Calculated properties

Within HISS, a slab cut parallel to the (11-20) plane of AgCu2 (thickness ≈ 8 Å, indexed as {211} in the underlying cubic cell, Al substituted for the outermost Ag) is found to have a N(E) within ~0.2 eV of E_F of 0.248 states/eV per atom.